Calculated properties

crystal	space group	case	method	remark	result
isolated Cr atom on substrate-free 1H-WS2 single layer with two side-by-side through-thickness S divacancies	-	adsorbed state, relaxed	r²SCAN+rVV10	-	q_Bader(Cr) 0.75 e; Hirshfeld magnetic moment of Cr 4.08 Bohr magnetons; total spin moment M_tot 4 Bohr magnetons; shortest Cr–S distance d_min 2.58 Å; shortest Cr–W distance d_min 2.65 Å
MoHCl3⁺ + Cl + 2e⁻ channel in electron ionization of gaseous MoHCl4	-	-	B2GP-PLYP-D3(BJ)//ωB97X-D3(BJ)	not checked against measurements	thermochemical threshold at 0 K 11.15 eV
amorphous InGaZnO4 of low density (5.53 g/cm³)	-	O atom (bonded to 2 In and 1 Zn; 3.05 Å from the defect) at an O vacancy holding two H (charge +2; as one H on metal and a hydroxyl; the missing O was bonded to 3 In and 1 Ga; nearest metals Ga at 1.9 Å, In at 2.3 Å, In at 2.4 Å, In at 2.6 Å and In at 3.5 Å)	r2SCAN meta-GGA	such values missed their lab check; a learned potential made the glass; includes a lasting rearrangement of the glass	¹⁷O QCC (C_Q) 3.79 MHz; quadrupolar asymmetry 0.38
gaseous Zn(OH)(iPr-amd)	-	name: (N,N'-diisopropylacetamidinato)(hydroxo)zinc	ωB97M-V without VV10//ωB97X-D3(BJ)	not checked against measurements	orientationally averaged static electronic polarizability 21.5 Å3
OH/H-terminated Si0.5Ge0.5(100) (OH on Si and H on Ge of each dimer, alternating sides along the row)	-	C atom (in C6H18HfN3; bonded to 3 H and N; one of 6 alike) of the adsorbed product of the step O-H* + Hf(NMe2)4 → O-Hf(NMe2)3* + HNMe2, adsorbate coverage of 0.82 per nm²	r²SCAN+rVV10	one random arrangement of the alloy; the product may have lower forms	length of the shortest carbon–hydrogen bond 1.09 Å; largest bond length d(C–H) 1.10 Å; C-N bond distance 1.44 Å; height along the surface normal, measured from the adsorbate-free slab's topmost heavy atom 3.6 Å
amorphous SiO2 with 4.1×10¹⁴ OH/cm²	-	tetrakis(tert-butoxo)hafnium adsorbed on a full inhibitor layer of bis(dimethylamino)dimethylsilane (bound by SiMe2(NMe2)2 + H* → SiC4H12N* + C2H7N; 2.1 per nm²), less one molecule per cell,, lateral cell area: 1.45 nm²	transition-state theory on r²SCAN+rVV10	not checked against measurements; crowded by its periodic images; one patch of a glass that a learned potential made; the reference layer relaxed to a lower form; the slab has a lower form; with estimated vibrations	molecular desorption activation energy from the local Arrhenius slope at 250 °C 0.96 eV; log10 of the prefactor of molecular desorption in s⁻¹ at 250 °C 20.8; base-10 logarithm of the rate constant for desorption of the intact molecule in s⁻¹ at 150 °C 9.4; base-10 logarithm of the rate constant for desorption of the intact molecule in s⁻¹ at 250 °C 11.6; base-10 logarithm of the rate constant for desorption of the intact molecule in s⁻¹ at 350 °C 13.0
SiIN(CH3)2* on the Si-terminated hexagonal MoSi2(10-11) surface	-	-	RPBE//rev-vdW-DF2	the same calculation in rev-vdW-DF2 missed its lab check	formation energy relative to CH4(g), NH3(g), SiH4(g), HI(g) and H2(g) 0.96 eV
initially bare α-Al2O3(0001), after adsorbing 7.3 HBr per nm²	-	1.37 nm² cell	r²SCAN+rVV10	a rebuilt layer, which a real surface needn't reach	valence band edge of the top half of the slab, referenced to the vacuum level -7.59 eV; lowest unoccupied state in the upper half of the slab, referenced to the vacuum level -2.71 eV
AlH(CH3)2Br* + TiBr3* ⟶ Ti(CH3)Br3* + AlH(CH3)Br* step at the Al-terminated γ-TiAl (110) slab	-	-	r²SCAN+rVV10//rev-vdW-DF2	the same calculation in rev-vdW-DF2 missed its lab check; a bond is so stretched that an adsorbate may be little more than its pieces; the energy of spin polarization is rev-vdW-DF2's; the path may rise further; the barrier may be far too high, as the path may not begin at the reactant's lowest pose; only an estimate, as no saddle converged; the slab's lower magnetic state isn't used	activation barrier from reactants adsorbed at infinite separation 0.37 eV
amorphous In-Ga-Zn oxide (In:Ga:Zn = 2:2:1)	-	O atom (neighbours In at 2.08 Å (which has 6 O), In at 2.13 Å (5 O), In at 2.14 Å (6 O), In at 2.55 Å (6 O); 2.46 Å from the defect) at interstitial H (charge -1; as H on metal; nearest metals In at 1.9 Å, In at 2.0 Å, Ga at 2.8 Å, Ga at 3.0 Å and In at 3.3 Å)	HSE06 on r²SCAN geometries	such values missed their lab check; a learned potential made the glass; usually not the lowest form at this charge	¹⁷O QCC (C_Q) 3.07 MHz; quadrupolar asymmetry 0.20
neutral Na atom interacting with a neutral Cr atom in vacuum	-	putative electronic ground state	scalar-relativistic r²SCAN	-	energy spacing of the two most stable electronic configurations identified at an interatomic distance of 1.3 Å 0.89 eV; energy spacing of the two most stable electronic configurations identified at an interatomic distance of 1.8 Å 0.98 eV; energy spacing of the two most stable electronic configurations identified at an interatomic distance of 2 Å 0.88 eV; energy spacing of the two most stable electronic configurations identified at an interatomic distance of 2.2 Å 0.81 eV; energy spacing of the two most stable electronic configurations identified at an interatomic distance of 2.4 Å 0.75 eV; energy spacing of the two most stable electronic configurations identified at an interatomic distance of 2.6 Å 0.68 eV
CH3CH2OH adsorbed on the W(110) surface	-	-	detailed balance with unit sticking on r²SCAN+rVV10//rev-vdW-DF2	the same calculation in rev-vdW-DF2 missed its lab check on binding energies	log10(k_d/s⁻¹) for desorption at 200 °C 4.9; log10(k_d/s⁻¹) for desorption at 300 °C 6.8; log10(k_d/s⁻¹) for desorption at 400 °C 8.1
amorphous indium gallium zinc oxide with an atomic ratio of In:Ga:Zn = 1:1:4	-	Zn atom (neighbours O at 2.00, 2.00, 2.03 and 2.05 Å; H at 1.76 Å; nearest metal Zn at 2.99 Å; 1.76 Å from the defect) at interstitial H (charge 0; as H on metal; nearest metals Zn at 1.8 Å, Zn at 1.9 Å, Zn at 2.9 Å, Zn at 2.9 Å and Ga at 3.2 Å)	HSE06 on r²SCAN geometries	a learned potential made the glass; this form is never the stable one in HSE06	local s spin magnetization inside the PAW sphere -0.011 electrons; p-orbital spin population in the atom's PAW sphere 0.000 electrons; d-orbital spin population in the atom's PAW sphere 0.055 electrons
GaN	-	V_{Ga}-H_{i} associate, charge -2, Cs symmetry, local vibrational mode: the 2nd highest of 4, a bend or wag of H across its bond to N	HSE06 at r²SCAN's lattice	-	ω_harm 1064 cm^-1
bare Ru(0001)	-	reaction RuCp2 → C10H9Ru* + H* (by C-H scission; RuCp2 = bis(cyclopentadienyl)ruthenium) at a full inhibitor layer of bis(dimethylamino)dimethylsilane (bound by SiMe2(NMe2)2 → SiC6H17N2* + ½ H2; 1.9 per nm²), less one molecule per cell,, 1.57 nm² cell	r²SCAN+rVV10	-	TS bond length of the reacting C–H pair 1.56 Å; TS bond length of the reacting H–Ru pair 3.29 Å; TS bond length of the reacting C–Ru pair 2.48 Å
the gas-phase dissociation V(iPr)Cl3 → V(iPr)Cl2 + Cl	-	-	B2GP-PLYP-D3(BJ)//ωB97X-D3(BJ)	not checked against measurements; spin-contaminated	0 K bond dissociation energy 3.31 eV
rhombohedral AlLaO3	-	Cu_{Al}, ground-state structure at each charge state q	HSE06 hybrid DFT	rough, as the host's stress is far from linear; the supercell may bias an open shell's anisotropy; not checked against measurements	slope of the defect formation energy versus biaxial strain in the (001) plane (tensile positive) for charge state 0 -84 meV/%; strain coefficient of the formation energy for uniaxial stress along [100], tension positive, charge state q = 0 -18 meV/%
polar orthorhombic HfO2	Pca2_1, orthorhombic	V_{Hf}-V_{O} associate, charge -1, spin 1/2, on the O site with 3 Hf at a mean 2.10 Å, about C1 symmetry, nucleus: Hf with 7 O at 2.03 to 2.25 Å, 2.08 Å from the atom with the most spin	DD-PBE0 on HSE06 geometries	this charge is never the stable one; the electron may be partly the host's own; the isotropic part lacks core polarization	isotropic hyperfine coupling constant of ¹⁷⁷Hf -21.6 MHz; axial hyperfine constant b of hafnium-177 with A∥ = a + 2b 0.53 MHz
transition state of the gas-phase reaction Hf(CH3O)(MeCp)2(CH3) + C6H5OH → Hf(OC6H5)(CH3O)(MeCp)2 + CH4	-	singlet path; second reactant: a molecular model of a phenolic hydroxyl; surface modeled: an oxidised carbon mask, or a resist	ωB97X-D3(BJ)	-	imaginary frequency ν‡ (absolute value) 976 cm^-1; Hirshfeld fragment charge (first reactant) 0.09 e
loss of one I atom from adsorbed SiIOCH3 to the surface, forming SiOCH3* and I*, on Si-terminated NbSi2(10-12)	-	-	harmonic transition-state theory on optB88-vdW//rev-vdW-DF2	the same calculation in rev-vdW-DF2 missed its lab check on barriers	log10 k_b (s⁻¹ per site, unit coverages) at 300 °C 4.9
m-O2Zr	-	As_{Zr}	HSE06 hybrid DFT	the host's gap may be too narrow; this method missed its lab check	(+1/-1) charge transition level above the VBM 2.37 eV; (+1/-1) charge transition level below the CBM 2.90 eV
RuAl(110) (clean surface)	-	Cl atom (bonded to Ti, and to Ru of the surface; one of 4 alike) of intact adsorbed TiCl4, adsorbate coverage of 1.00 per nm²	RPBE ΔSCF on r²SCAN+rVV10 geometries	not checked against measurements; partly dissociated, with a bond stretched by over 18%; at best metastable, as a reacted form is lower	Cl 2p3/2 core-level shift (CLS) from Cl bound to Ti in gas-phase TiCl4 after conversion to the vacuum scale by adding the adsorbate-free surface's work function -2.80 eV
gas-phase ion-pair formation e⁻ + Ti(C5Me5)(OMe) → Ti(C5Me5)⁺ + OCH3⁻ + e⁻	-	-	ωB97M-V//ωB97X-D3(BJ)	not checked against measurements	thermochemical threshold at 0 K 8.59 eV
SiI2N(C(CH3)(NCH(CH3)2))(CH(CH3)2)* → iPr-amd* + SiI2* on the Si-terminated CoSi2(111) surface	-	iPr-amd: N,N'-diisopropylacetamidinate	rev-vdW-DF2	this method missed its lab check	activation barrier relative to the adsorbed reactant 0.83 eV